DFT results

compound, space group, system, theory, effective mass of electrons [m0]
orthorhombic ordered Ba0.5Sr0.5HfO3, Imm2, "+2.25% shear, axes [100] and [010]", r²SCAN, 0.58
tetragonal ordered Mg0.25Cd0.5Zn0.25Te, I-4, ε_biax = +1% in the (001) plane, PBEsol, 0.09
orthorhombic InGaAlP3, Imm2, ε_biax = +1% in the (001) plane, r²SCAN, 0.38
orthorhombic ZrGeO4, Pmn2_1, ε_biax = +3% in the (100) plane, PBE, 0.35